{"compound": "ZB InP", "system": "B incorporated on the In sublattice, substitution level 1/16", "method": "r2SCAN+rVV10", "substitution energy E_sub [eV]": 1.41}